Q: What does r2SCAN give for the (010) face of yttrium gold silicide (YAu3Si2) (C2/m) (YAu3Si2-terminated, with YAu3Si2 beneath)?
A: The surface energy σ is 1.2 J/m2.

Task: estimate the r2SCAN result for the (110) face of lithium tantalum oxide (Li5TaO5) (C2/m) (terminated by half a layer of O, with Li beneath).
Answer: surface energy σ 0.9 J/m2